DFT results

transition-state theory on r2SCAN+rVV10 predicts that the reaction Mo(CO)6 → MoC6O6(NH2)* (in which the surface's Si-N bond parts, with what it took from the surface in brackets) at a full inhibitor layer of trichloro(propyl)silane (bound by Si(nPr)Cl3 + H* → SiC3H7Cl2* + HCl; 2.6 per nm²) on amorphous Si3N4 with 4.3×10¹⁴ cm⁻² NH2 and 4.3×10¹⁴ cm⁻² NH (surface cell area 1.16 nm², p = 10 Pa) (remark: not checked against measurements; a higher saddle may lie on the way; an unconfirmed saddle; its edge-sharing tetrahedra may be unusually reactive; one patch of a glass that a learned potential made; the product can fall back, so it assumes a further step that takes 1 s; the slab has a lower form; with estimated vibrations) has a lg(r_net / s⁻¹) per site, competing pathways excluded, T = 150 °C of -32.7, a lg(r_net / s⁻¹) per site, competing pathways excluded, T = 250 °C of -26.6 and a lg(r_net / s⁻¹) per site, competing pathways excluded, T = 350 °C of -23.9.